Relaxed structures from a DFT study of CHCHCCHC adsorbed on Al/Cu-terminated η2-CuAl(001) (axes b < c < a)

They can include metastable forms and reference structures, such as a clean host or a free molecule. Learned potentials proposed many of the starting structures, and made any amorphous part.

A slab (Al60C5Cu55H3), relaxed in rev-vdW-DF2 with the first 80 atoms held:
123
Lattice="11.861 0 0 -5.7262 10.3872 0 0 0 27.5" pbc="T T F"
Al 3.222 1.439 6
Cu 5.719 1.651 6.026
Al -0.295 3.516 6
Cu 2.202 3.728 6.026
Al 8.048 5.594 6
Cu -1.315 5.806 6.026
Al 4.531 7.671 6
Cu 7.028 7.883 6.026
Al 1.013 9.749 6
Cu 3.511 9.961 6.026
Al 8.217 1.863 6.053
Al 4.699 3.94 6.053
Al 1.182 6.018 6.053
Al -2.335 8.095 6.053
Al 6.008 10.173 6.053
Cu 1.074 1.818 7.314
Cu 9.417 3.895 7.314
Cu 5.9 5.973 7.314
Cu 2.382 8.05 7.314
Cu -1.135 10.128 7.314
Cu 10.333 1.429 7.399
Cu 6.815 3.507 7.399
Cu 3.298 5.584 7.399
Cu -0.219 7.662 7.399
Cu -3.737 9.739 7.399
Al 5.745 1.694 8.638
Al 2.228 3.772 8.638
Al -1.29 5.849 8.638
Al 7.054 7.926 8.638
Al 3.536 10.004 8.638
Al 2.954 0.985 8.86
Al -0.563 3.063 8.86
Al 7.78 5.14 8.86
Al 4.263 7.217 8.86
Al 0.745 9.295 8.86
Al 0.163 0.276 9.083
Al 8.507 2.353 9.083
Al 4.989 4.431 9.083
Al 1.472 6.508 9.083
Al -2.046 8.586 9.083
Cu 7.436 0.541 10.321
Cu 3.919 2.618 10.321
Cu 0.401 4.696 10.321
Cu -3.116 6.773 10.321
Cu 5.227 8.851 10.321
Cu 4.834 0.152 10.406
Cu 1.317 2.229 10.406
Cu -2.201 4.307 10.406
Cu 6.143 6.384 10.406
Cu 2.625 8.462 10.406
Al 9.552 0.107 11.668
Cu 0.189 0.319 11.694
Al 2.686 0.531 11.72
Al 6.035 2.185 11.668
Cu 8.532 2.397 11.694
Al -0.832 2.608 11.72
Al 2.517 4.262 11.668
Cu 5.015 4.474 11.694
Al 7.512 4.686 11.72
Al -1 6.34 11.668
Cu 1.497 6.551 11.694
Al 3.995 6.763 11.72
Al -4.518 8.417 11.668
Cu -2.02 8.629 11.694
Al 0.477 8.841 11.72
Cu 7.404 0.486 12.982
Cu 3.886 2.564 12.982
Cu 0.369 4.641 12.982
Cu -3.148 6.718 12.982
Cu 5.195 8.796 12.982
Cu 4.802 0.097 13.067
Cu 1.284 2.175 13.067
Cu -2.233 4.252 13.067
Cu 6.111 6.33 13.067
Cu 2.593 8.407 13.067
Al 0.214 0.362 14.305
Al 8.557 2.44 14.305
Al 5.04 4.517 14.305
Al 1.523 6.595 14.305
Al -1.995 8.672 14.305
Al 5.748 1.763 14.527
Al 2.236 3.836 14.504
Al -1.245 5.918 14.523
Al 7.105 7.996 14.53
Al 3.592 10.019 14.541
Al -0.552 3.111 14.745
Al 4.315 7.226 14.701
Al 2.949 1.032 14.754
Al 7.819 5.197 14.755
Al 0.767 9.304 14.787
Cu 7.651 0.88 15.924
Cu 10.248 1.267 16.039
Cu 6.729 3.389 15.989
Cu 3.191 5.424 16.017
Cu 4.141 3.026 16.056
Cu -0.324 7.502 16.104
Cu -3.767 9.574 16.1
Cu 0.624 5.101 16.186
Cu -2.89 7.14 16.208
Cu 5.519 9.284 16.155
Al 0.621 0.961 17.116
Al 1.912 7.238 17.07
Cu 4.326 7.406 17.175
Al -1.561 9.315 17.171
Cu 3.148 1.151 17.28
Cu -0.516 3.14 17.262
Al 2.004 3.366 17.287
Cu 7.837 5.157 17.325
Al -1.6 5.314 17.262
Al 6.768 7.458 17.28
Al 5.697 1.52 17.441
Cu 0.884 9.478 17.371
Al 3.43 9.713 17.448
Al 8.792 2.692 17.463
Al 5.101 5.167 17.472
C 6.401 3.959 18.126
C 7.568 1.931 18.893
C 6.561 2.916 19.073
C 2.436 9.92 19.13
C 7.565 0.697 19.604
H 2.396 9.051 19.8
H 5.886 2.871 19.947
H 6.98 0.652 20.54

A slab (Al60C5Cu55H3), relaxed in rev-vdW-DF2 with the first 80 atoms held:
123
Lattice="11.861 0 0 -5.7262 10.3872 0 0 0 27.5" pbc="T T F"
Al 3.222 1.439 6
Cu 5.719 1.651 6.026
Al -0.295 3.516 6
Cu 2.202 3.728 6.026
Al 8.048 5.594 6
Cu -1.315 5.806 6.026
Al 4.531 7.671 6
Cu 7.028 7.883 6.026
Al 1.013 9.749 6
Cu 3.511 9.961 6.026
Al 8.217 1.863 6.053
Al 4.699 3.94 6.053
Al 1.182 6.018 6.053
Al -2.335 8.095 6.053
Al 6.008 10.173 6.053
Cu 1.074 1.818 7.314
Cu 9.417 3.895 7.314
Cu 5.9 5.973 7.314
Cu 2.382 8.05 7.314
Cu -1.135 10.128 7.314
Cu 10.333 1.429 7.399
Cu 6.815 3.507 7.399
Cu 3.298 5.584 7.399
Cu -0.219 7.662 7.399
Cu -3.737 9.739 7.399
Al 5.745 1.694 8.638
Al 2.228 3.772 8.638
Al -1.29 5.849 8.638
Al 7.054 7.926 8.638
Al 3.536 10.004 8.638
Al 2.954 0.985 8.86
Al -0.563 3.063 8.86
Al 7.78 5.14 8.86
Al 4.263 7.217 8.86
Al 0.745 9.295 8.86
Al 0.163 0.276 9.083
Al 8.507 2.353 9.083
Al 4.989 4.431 9.083
Al 1.472 6.508 9.083
Al -2.046 8.586 9.083
Cu 7.436 0.541 10.321
Cu 3.919 2.618 10.321
Cu 0.401 4.696 10.321
Cu -3.116 6.773 10.321
Cu 5.227 8.851 10.321
Cu 4.834 0.152 10.406
Cu 1.317 2.229 10.406
Cu -2.201 4.307 10.406
Cu 6.143 6.384 10.406
Cu 2.625 8.462 10.406
Al 9.552 0.107 11.668
Cu 0.189 0.319 11.694
Al 2.686 0.531 11.72
Al 6.035 2.185 11.668
Cu 8.532 2.397 11.694
Al -0.832 2.608 11.72
Al 2.517 4.262 11.668
Cu 5.015 4.474 11.694
Al 7.512 4.686 11.72
Al -1 6.34 11.668
Cu 1.497 6.551 11.694
Al 3.995 6.763 11.72
Al -4.518 8.417 11.668
Cu -2.02 8.629 11.694
Al 0.477 8.841 11.72
Cu 7.404 0.486 12.982
Cu 3.886 2.564 12.982
Cu 0.369 4.641 12.982
Cu -3.148 6.718 12.982
Cu 5.195 8.796 12.982
Cu 4.802 0.097 13.067
Cu 1.284 2.175 13.067
Cu -2.233 4.252 13.067
Cu 6.111 6.33 13.067
Cu 2.593 8.407 13.067
Al 0.214 0.362 14.305
Al 8.557 2.44 14.305
Al 5.04 4.517 14.305
Al 1.523 6.595 14.305
Al -1.995 8.672 14.305
Al 2.257 3.857 14.515
Al -1.234 5.905 14.537
Al 3.569 10.101 14.473
Al 5.758 1.721 14.59
Al 7.081 7.915 14.58
Al 4.226 7.231 14.694
Al 2.955 1.047 14.766
Al -0.535 3.095 14.757
Al 7.853 5.16 14.75
Al 0.786 9.346 14.809
Cu 5.394 9.181 15.898
Cu -3.858 9.607 16.02
Cu 7.723 0.957 16.076
Cu 10.302 1.235 16.104
Cu 6.762 3.393 16.072
Cu 3.209 5.428 16.082
Cu -2.881 7.176 16.117
Cu -0.279 7.509 16.095
Cu 4.197 3.064 16.164
Cu 0.664 5.09 16.217
Al 8.939 3.044 17.116
Al 5.42 5.178 17.14
Al -1.657 9.209 17.087
Al 1.889 7.226 17.152
Cu 4.339 7.371 17.201
Cu 3.216 1.121 17.253
Cu -0.445 3.119 17.286
Al 1.992 3.244 17.261
Cu 7.863 5.347 17.278
Al -1.522 5.438 17.316
Al 3.368 9.633 17.268
Cu 0.852 9.501 17.352
Al 0.492 0.72 17.454
Al 5.72 1.571 17.451
Al 6.793 7.711 17.537
C -4.451 9.437 18.284
C -2.144 10.205 18.813
C 5.936 0.469 19.088
C -3.334 9.555 19.156
C -0.949 10.292 19.602
H 6.814 0.517 19.742
H -3.398 9.053 20.14
H -0.958 9.867 20.62

A slab (Al60C5Cu55H3), relaxed in rev-vdW-DF2 with the first 80 atoms held:
123
Lattice="11.861 0 0 -5.7262 10.3872 0 0 0 27.5" pbc="T T F"
Al 3.222 1.439 6
Cu 5.719 1.651 6.026
Al -0.295 3.516 6
Cu 2.202 3.728 6.026
Al 8.048 5.594 6
Cu -1.315 5.806 6.026
Al 4.531 7.671 6
Cu 7.028 7.883 6.026
Al 1.013 9.749 6
Cu 3.511 9.961 6.026
Al 8.217 1.863 6.053
Al 4.699 3.94 6.053
Al 1.182 6.018 6.053
Al -2.335 8.095 6.053
Al 6.008 10.173 6.053
Cu 1.074 1.818 7.314
Cu 9.417 3.895 7.314
Cu 5.9 5.973 7.314
Cu 2.382 8.05 7.314
Cu -1.135 10.128 7.314
Cu 10.333 1.429 7.399
Cu 6.815 3.507 7.399
Cu 3.298 5.584 7.399
Cu -0.219 7.662 7.399
Cu -3.737 9.739 7.399
Al 5.745 1.694 8.638
Al 2.228 3.772 8.638
Al -1.29 5.849 8.638
Al 7.054 7.926 8.638
Al 3.536 10.004 8.638
Al 2.954 0.985 8.86
Al -0.563 3.063 8.86
Al 7.78 5.14 8.86
Al 4.263 7.217 8.86
Al 0.745 9.295 8.86
Al 0.163 0.276 9.083
Al 8.507 2.353 9.083
Al 4.989 4.431 9.083
Al 1.472 6.508 9.083
Al -2.046 8.586 9.083
Cu 7.436 0.541 10.321
Cu 3.919 2.618 10.321
Cu 0.401 4.696 10.321
Cu -3.116 6.773 10.321
Cu 5.227 8.851 10.321
Cu 4.834 0.152 10.406
Cu 1.317 2.229 10.406
Cu -2.201 4.307 10.406
Cu 6.143 6.384 10.406
Cu 2.625 8.462 10.406
Al 9.552 0.107 11.668
Cu 0.189 0.319 11.694
Al 2.686 0.531 11.72
Al 6.035 2.185 11.668
Cu 8.532 2.397 11.694
Al -0.832 2.608 11.72
Al 2.517 4.262 11.668
Cu 5.015 4.474 11.694
Al 7.512 4.686 11.72
Al -1 6.34 11.668
Cu 1.497 6.551 11.694
Al 3.995 6.763 11.72
Al -4.518 8.417 11.668
Cu -2.02 8.629 11.694
Al 0.477 8.841 11.72
Cu 7.404 0.486 12.982
Cu 3.886 2.564 12.982
Cu 0.369 4.641 12.982
Cu -3.148 6.718 12.982
Cu 5.195 8.796 12.982
Cu 4.802 0.097 13.067
Cu 1.284 2.175 13.067
Cu -2.233 4.252 13.067
Cu 6.111 6.33 13.067
Cu 2.593 8.407 13.067
Al 0.214 0.362 14.305
Al 8.557 2.44 14.305
Al 5.04 4.517 14.305
Al 1.523 6.595 14.305
Al -1.995 8.672 14.305
Al 2.296 3.834 14.517
Al -1.265 5.914 14.522
Al 7.083 8.003 14.518
Al 3.568 10.017 14.549
Al 5.76 1.757 14.552
Al 2.959 1.033 14.74
Al 4.319 7.227 14.73
Al -0.506 3.141 14.807
Al 7.794 5.172 14.758
Al 0.752 9.339 14.802
Cu 7.639 0.893 15.979
Cu 10.261 1.268 15.985
Cu 3.24 5.442 16.059
Cu -2.914 7.198 16.123
Cu -0.338 7.523 16.05
Cu 5.443 9.264 16.142
Cu -3.909 9.63 16.088
Cu 4.241 3.031 16.193
Cu 6.796 3.292 16.156
Cu 0.686 5.154 16.151
Al 5.439 5.131 17.116
Al 1.881 7.231 17.129
Al -1.731 9.278 17.097
Cu 3.024 1.143 17.243
Cu 4.342 7.374 17.243
Al 0.548 1.052 17.281
Al 9.037 2.992 17.259
Al 2.119 3.429 17.319
Cu 7.917 5.24 17.277
Al -1.508 5.567 17.327
Al 6.808 7.533 17.308
Cu 0.702 9.374 17.373
Al 3.243 9.64 17.389
Al 5.543 1.29 17.462
Cu -0.306 3.468 17.492
C 10.671 1.808 17.997
C 8.722 0.57 18.86
C 6.302 0.184 19.047
C 9.771 1.482 19.053
C 7.519 0.607 19.595
H 5.46 0.105 19.753
H 9.871 2.017 20.016
H 7.518 1.077 20.594

A slab (Al60C5Cu55H3), relaxed in rev-vdW-DF2 with the first 80 atoms held:
123
Lattice="11.861 0 0 -5.7262 10.3872 0 0 0 27.5" pbc="T T F"
Al 3.222 1.439 6
Cu 5.719 1.651 6.026
Al -0.295 3.516 6
Cu 2.202 3.728 6.026
Al 8.048 5.594 6
Cu -1.315 5.806 6.026
Al 4.531 7.671 6
Cu 7.028 7.883 6.026
Al 1.013 9.749 6
Cu 3.511 9.961 6.026
Al 8.217 1.863 6.053
Al 4.699 3.94 6.053
Al 1.182 6.018 6.053
Al -2.335 8.095 6.053
Al 6.008 10.173 6.053
Cu 1.074 1.818 7.314
Cu 9.417 3.895 7.314
Cu 5.9 5.973 7.314
Cu 2.382 8.05 7.314
Cu -1.135 10.128 7.314
Cu 10.333 1.429 7.399
Cu 6.815 3.507 7.399
Cu 3.298 5.584 7.399
Cu -0.219 7.662 7.399
Cu -3.737 9.739 7.399
Al 5.745 1.694 8.638
Al 2.228 3.772 8.638
Al -1.29 5.849 8.638
Al 7.054 7.926 8.638
Al 3.536 10.004 8.638
Al 2.954 0.985 8.86
Al -0.563 3.063 8.86
Al 7.78 5.14 8.86
Al 4.263 7.217 8.86
Al 0.745 9.295 8.86
Al 0.163 0.276 9.083
Al 8.507 2.353 9.083
Al 4.989 4.431 9.083
Al 1.472 6.508 9.083
Al -2.046 8.586 9.083
Cu 7.436 0.541 10.321
Cu 3.919 2.618 10.321
Cu 0.401 4.696 10.321
Cu -3.116 6.773 10.321
Cu 5.227 8.851 10.321
Cu 4.834 0.152 10.406
Cu 1.317 2.229 10.406
Cu -2.201 4.307 10.406
Cu 6.143 6.384 10.406
Cu 2.625 8.462 10.406
Al 9.552 0.107 11.668
Cu 0.189 0.319 11.694
Al 2.686 0.531 11.72
Al 6.035 2.185 11.668
Cu 8.532 2.397 11.694
Al -0.832 2.608 11.72
Al 2.517 4.262 11.668
Cu 5.015 4.474 11.694
Al 7.512 4.686 11.72
Al -1 6.34 11.668
Cu 1.497 6.551 11.694
Al 3.995 6.763 11.72
Al -4.518 8.417 11.668
Cu -2.02 8.629 11.694
Al 0.477 8.841 11.72
Cu 7.404 0.486 12.982
Cu 3.886 2.564 12.982
Cu 0.369 4.641 12.982
Cu -3.148 6.718 12.982
Cu 5.195 8.796 12.982
Cu 4.802 0.097 13.067
Cu 1.284 2.175 13.067
Cu -2.233 4.252 13.067
Cu 6.111 6.33 13.067
Cu 2.593 8.407 13.067
Al 0.214 0.362 14.305
Al 8.557 2.44 14.305
Al 5.04 4.517 14.305
Al 1.523 6.595 14.305
Al -1.995 8.672 14.305
Al 5.775 1.766 14.539
Al 2.286 3.842 14.506
Al 7.137 7.975 14.493
Al -1.283 5.867 14.61
Al 3.515 10.033 14.587
Al 7.77 5.169 14.707
Al 4.285 7.198 14.69
Al 2.971 1.027 14.753
Al -0.51 3.089 14.757
Al 0.733 9.364 14.75
Cu 5.442 9.153 15.892
Cu 10.256 1.287 16.043
Cu 7.689 0.964 16.144
Cu 6.732 3.356 16.111
Cu 0.651 5.161 16.144
Cu 3.202 5.434 16.071
Cu -2.856 7.236 16.147
Cu -0.289 7.551 16.071
Cu -3.884 9.617 16.086
Cu 4.144 3.038 16.199
Al 5.411 5.152 17.11
Al 1.91 7.241 17.144
Al -1.642 9.309 17.111
Al 8.908 3.054 17.23
Cu -0.522 3.339 17.227
Cu 7.879 5.331 17.158
Cu 4.354 7.366 17.198
Cu 2.943 1.123 17.279
Al 5.495 1.295 17.318
Al 1.908 3.34 17.264
Al 6.816 7.591 17.281
Cu 0.886 9.469 17.271
Al 0.405 0.766 17.44
Al -1.411 5.743 17.543
Al 3.464 9.677 17.529
C 10.415 0.663 18.238
C 10.172 3.057 18.892
C 10.098 1.698 19.177
C -1.723 5.446 19.463
C -1.85 4.145 19.843
H 9.785 1.383 20.191
H -1.886 6.232 20.21
H -2.091 3.874 20.884

A slab (Al60C5Cu55H3), relaxed in rev-vdW-DF2 with the first 80 atoms held:
123
Lattice="11.861 0 0 -5.7262 10.3872 0 0 0 27.5" pbc="T T F"
Al 3.222 1.439 6
Cu 5.719 1.651 6.026
Al -0.295 3.516 6
Cu 2.202 3.728 6.026
Al 8.048 5.594 6
Cu -1.315 5.806 6.026
Al 4.531 7.671 6
Cu 7.028 7.883 6.026
Al 1.013 9.749 6
Cu 3.511 9.961 6.026
Al 8.217 1.863 6.053
Al 4.699 3.94 6.053
Al 1.182 6.018 6.053
Al -2.335 8.095 6.053
Al 6.008 10.173 6.053
Cu 1.074 1.818 7.314
Cu 9.417 3.895 7.314
Cu 5.9 5.973 7.314
Cu 2.382 8.05 7.314
Cu -1.135 10.128 7.314
Cu 10.333 1.429 7.399
Cu 6.815 3.507 7.399
Cu 3.298 5.584 7.399
Cu -0.219 7.662 7.399
Cu -3.737 9.739 7.399
Al 5.745 1.694 8.638
Al 2.228 3.772 8.638
Al -1.29 5.849 8.638
Al 7.054 7.926 8.638
Al 3.536 10.004 8.638
Al 2.954 0.985 8.86
Al -0.563 3.063 8.86
Al 7.78 5.14 8.86
Al 4.263 7.217 8.86
Al 0.745 9.295 8.86
Al 0.163 0.276 9.083
Al 8.507 2.353 9.083
Al 4.989 4.431 9.083
Al 1.472 6.508 9.083
Al -2.046 8.586 9.083
Cu 7.436 0.541 10.321
Cu 3.919 2.618 10.321
Cu 0.401 4.696 10.321
Cu -3.116 6.773 10.321
Cu 5.227 8.851 10.321
Cu 4.834 0.152 10.406
Cu 1.317 2.229 10.406
Cu -2.201 4.307 10.406
Cu 6.143 6.384 10.406
Cu 2.625 8.462 10.406
Al 9.552 0.107 11.668
Cu 0.189 0.319 11.694
Al 2.686 0.531 11.72
Al 6.035 2.185 11.668
Cu 8.532 2.397 11.694
Al -0.832 2.608 11.72
Al 2.517 4.262 11.668
Cu 5.015 4.474 11.694
Al 7.512 4.686 11.72
Al -1 6.34 11.668
Cu 1.497 6.551 11.694
Al 3.995 6.763 11.72
Al -4.518 8.417 11.668
Cu -2.02 8.629 11.694
Al 0.477 8.841 11.72
Cu 7.404 0.486 12.982
Cu 3.886 2.564 12.982
Cu 0.369 4.641 12.982
Cu -3.148 6.718 12.982
Cu 5.195 8.796 12.982
Cu 4.802 0.097 13.067
Cu 1.284 2.175 13.067
Cu -2.233 4.252 13.067
Cu 6.111 6.33 13.067
Cu 2.593 8.407 13.067
Al 0.214 0.362 14.305
Al 8.557 2.44 14.305
Al 5.04 4.517 14.305
Al 1.523 6.595 14.305
Al -1.995 8.672 14.305
Al 5.796 1.744 14.507
Al 2.25 3.841 14.508
Al -1.227 5.93 14.528
Al 7.107 7.931 14.571
Al 3.503 10.056 14.572
Al 2.971 1.016 14.741
Al -0.525 3.12 14.717
Al 4.283 7.204 14.725
Al 7.844 5.179 14.788
Al 0.752 9.362 14.772
Cu 10.264 1.323 15.941
Cu 5.436 9.184 15.916
Cu 6.72 3.361 16.003
Cu 4.084 2.926 16.092
Cu 3.205 5.399 16.05
Cu -0.253 7.527 16.101
Cu -3.871 9.64 16.057
Cu 7.745 0.983 16.242
Cu 0.653 5.138 16.194
Cu -2.853 7.23 16.166
Al 8.869 3.099 17.12
Al 2.041 7.279 17.121
Al -1.612 9.283 17.126
Cu -0.551 3.218 17.203
Al 1.884 3.26 17.243
Cu 4.508 7.221 17.213
Cu 2.952 1.065 17.293
Al 5.516 1.29 17.291
Cu 7.707 5.411 17.314
Al -1.588 5.473 17.304
Cu 0.963 9.454 17.286
Al 5.154 4.622 17.407
Al 6.997 7.872 17.533
Al 0.289 0.769 17.552
Al 3.676 9.811 17.603
C 6.022 6.037 18.335
C 10.923 0.149 19.058
C 6.092 8.258 19.257
C 5.672 6.91 19.399
H 10.423 0.967 19.605
C 5.389 9.334 19.794
H 5.003 6.586 20.217
H 4.785 9.164 20.703
